First-principles data

Crystal, Symmetry, Theory, Remark, Maximum atomic magnetic moment μ_max [μ_B], Js [T], "Lowest energy among non-FM spin configurations, referenced to FM [meV per magnetic atom]"
CuFeSc2O6, Amm2, r²SCAN+U, -, 3.82, 0.00, -210
NiV2O5, C2/c, r²SCAN+U, the magnetic order is undecided, 1.69, 0.49, 1
CoHf2O5, Cmc2_1, r²SCAN+U, -, 2.56, 0.00, -17
LaFeSnO5, P4/nmm, r²SCAN+U+rVV10, -, 3.71, 0.00, -110